Simulation summary

Within r2SCAN + transition-state theory, H at an interstitial site in amorphous In-Zn oxide (In:Zn = 1:3 at. ratio) (S2 (153-atom structural model)) (remark: a learned potential made the glass; the activation energy is too high, to judge by measurements) is found to have an Arrhenius activation energy of the defect diffusivity (q = +1, 100–400 °C) of 1.48 eV and a base-10 logarithm of the diffusivity prefactor D$_{0}$ in cm²/s in the +1 charge state, 100–400 °C of -0.4.
Within PBEsol ΔSCF on r2SCAN geometries, the complex formed by aluminum replacing gallium and an oxygen self-interstitial in InGaZnO$_{4}$ [P2/m] (Ga and Zn ordered in rows, charge 0, on the O site with 1 Ga at 1.94 Å and 3 In at 2.21 to 2.23 Å, atom: Al with 5 O at 1.83 to 1.90 Å, part of the defect) (remark: such values missed their lab check, which had only other elements) is found to have an Al 2p BE shift referenced to the aluminum-on-gallium defect with charge 0 of -0.08 eV.
the gas-phase oxidative addition Ru(Me-amd)2(CO) + NH3 → RuH(Me-amd)2(NH2)(CO) (Me-amd: N,N'-dimethylacetamidinate) was studied in ωB97M-V//ωB97X-D3(BJ) (remark: this method missed its lab check on transition metals' reaction enthalpies; a species has a lower, rearranged form), where its enthalpy change of the reaction at 298 K equals 67.3 kJ mol⁻¹, its molar Gibbs energy change on reaction at 100 °C and a pressure of 1 bar equals 131.9 kJ mol⁻¹, its molar Gibbs energy change on reaction at 200 °C and a pressure of 1 bar equals 148.0 kJ mol⁻¹, its molar Gibbs energy change on reaction at 300 °C and a pressure of 1 bar equals 163.7 kJ mol⁻¹ and its molar Gibbs energy change on reaction at 400 °C and a pressure of 1 bar equals 179.1 kJ mol⁻¹.
CHCNCH on the mixed aluminum/cobalt-terminated CoAl (110) surface was studied in RPBE//rev-vdW-DF2 (remark: the same calculation in rev-vdW-DF2 missed its lab check), where its E$_{f}$ [CH$_{4}$(g)/NH$_{3}$(g)/H$_{2}$(g) reference] equals 5.35 eV.